Computed values

The (100) surface of Ni7Ge4 in Imm2 (no spin) was studied in r2SCAN meta-GGA, where its surface energy γ equals 1.46 J m⁻².

Within r2SCAN meta-GGA, the (101) surface of Cd2SnAs4 in Pnma is found to have a surface energy γ of 0.45 J m⁻².

Within DFT (PBEsol), the (110) surface plane of Os2Bi2O7 in Fd-3m, no. 227 is found to have a surface energy γ of 0.92 J m⁻².

The (321) surface plane of CsCl-type AgLa in Pm-3m, no. 221 was studied in r2SCAN meta-GGA, where its surface energy γ equals 0.87 J m⁻².